Calculated properties

SrAl12O19 (P63/mmc) was studied in r²SCAN, where its ΔE_f equals -3.32 eV/atom.
A random alloy of CaGa2.5Al1.5O7 (#15) was studied in r²SCAN, where its ΔE_f equals -2.68 eV/atom.